Computed values

MgPt6Sn (P4/mmm), neutral Mg vacancy, 32-atom cell by r2SCAN+SOC → electronic DOS in a window of about ±0.4 eV centered on the Fermi energy 0.666 states/eV per atom
ZrHfSSe3 (Cm) by DFT (LDA) → calculated lowest direct band-gap energy E_dir 0.408 eV
lanthanum molybdenum oxide (La2MoO6) (P21/c), vanadium replacing Mo, 1 out of 4 by r2SCAN+rVV10 → total magnetization of the cell 1 μB, maximum local spin moment 0.282 μB
titanium carbide (Ti3C) (Immm), (010) surface, 12.5 Å thick layer by BLYP → work function Φ 2.7 eV
silver gold tin antimonide (AgAu3Sn4Sb4) (P-43m) by HISS → cell volume per atom 26 A^3/atom
hafnium tungsten silicide (Hf2WSi2) (P4/mbm), (100) surface, 13.2 Å thick layer by hybrid DFT (HSE06) (remark: doubtful: it includes the strain energy of another functional's geometry) → specific surface energy 2.8 J/m²
ordered CoGe0.625Si0.375 (R3), neutral Si-on-Ge antisite (site 3 of 3), vs. pure elements, 32 atoms/cell by optPBE-vdW (remark: doubtful: it includes the strain energy of another functional's geometry) → E_form -0.8 eV
lutetium lanthanum oxide (LuLaO2) (R-3m), (11-20) surface, 10.1 Å thick layer by WC → work function Φ 2.0 eV
vanadium carbide (V3C) (Pnma), (010) surface, 9.8 Å thick layer by r2SCAN+rVV10 → work function Φ 4.1 eV
Ta4CrW3N4 (I4mm) by DFT (r2SCAN) → formation energy from the elements -0.8 eV/atom
Au-Cu compound Au3Cu (P63/mmc), (0001) surface, 11.7 Å thick layer by r2SCAN+SOC (remark: doubtful) → electronic DOS in a window of about ±0.2 eV centered on the Fermi energy 0.309 states/eV per atom
mercury zinc telluride (Hg2ZnTe3) (P3m1), In replacing Hg (site 1 of 2), 1 out of 8 by PET-OMat-S (machine-learned potential) → substitution energy E_sub -0.3 eV
BiSbSeTe2, isolated sheet by hybrid DFT (HSE06) → conduction band minimum below the vacuum level 4.4 eV
manganese aluminum (MnAl) (Pm-3m) by rev-vdW-DF2 → electronic DOS in a window of about ±0.4 eV centered on the Fermi energy 1.173 states/eV per atom, spin polarization ratio near the Fermi energy -57.08 %, maximum local spin moment 1.982 μB [expt.: MnAl (τ, P4/mmm): ordered moment = 1.94 μB (for Mn)]
calcium lanthanum silver germanide (Ca2LaAg2Ge2) (R-3m), (11-20) surface, 9.1 Å thick layer by DFT (r2SCAN) → specific surface energy 0.9 J/m²
iron copper bismuth oxide (FeCuBi2O6) (R3), neutral Cu vacancy defect, vs. pure elements, 40 atoms/cell by r2SCAN+rVV10 (remark: not the ground state; doubtful: it includes the strain energy of another functional's geometry) → E_form 2.3 eV
Ga3NAsSb (Cm) by DFT (r2SCAN) → cell volume per atom 20 A^3/atom
Ni2Pd2TiZrHfAs4 (Pm), C replacing As (8-fold site), 1 out of 16 by optB88-vdW → calculated ε(lowest unoccupied) − ε(highest occupied) 0.000 eV
calcium silicon nitride (CaSiN2) (Pna21), As replacing N (site 2 of 2), 1 out of 16 by DFT (LDA) (remark: doubtful: it includes the strain energy of another functional's geometry) → substitution energy E_sub 3.6 eV
Mo-Pt-Ni compound MoPt4Ni3 (C2/m), neutral Ni vacancy defect (next to 4 Mo and 8 Pt), supercell of 32 atoms by DFT (r2SCAN) (remark: doubtful: the cells may be in different spin or electronic states, so their differences needn't come from the stated change) → spin polarization ratio near the Fermi energy -38.66 %, total magnetization of the cell 9.669 μB
calcium titanate-type magnesium aluminate, C replacing O (next to 3 Al), dopant: C, 2.5% by DFT (r2SCAN) → total magnetization of the cell 2 μB, maximum local spin moment 1.067 μB
Pd-Ni compound PdNi4 (C2/m) by MEAM (force field) → cell volume per atom 12 A^3/atom
Sc-Ir-Co compound Sc4IrCo2 (R-3m), (10-11) surface, 11.2 Å thick layer by optPBE-vdW (remark: doubtful: it includes the strain energy of another functional's geometry) → specific surface energy 1.6 J/m²
Ag5Cu (P4/mmm) by PET-OMat-S (machine-learned potential) → bulk elastic modulus 92 GPa